Calculated properties

Compound; Symmetry; Method; Remark; Mixing energy relative to BeMgSe2 and BeCdSe2 in the P-4m2 structure [meV per atom]
Be3Mg2CdSe6; C2; hybrid DFT (HSE06); doubtful: it includes the strain energy of another functional's geometry; -0.690